DFT results

r²SCAN+rVV10 run on Zr4MnRh3(110) (P4/mmm), film thickness 6.8 Å (remark: doubtful) finished: average DOS within approximately ±0.2 eV of the Fermi level = 0.722 states/eV per atom
PET-MAD-S 1.6+D3(BJ) (machine-learned potential) run on MgMoO4 (C2/c), two-dimensional crystal, thickness 1 layer finished: cleavage energy = 0.42 J m-2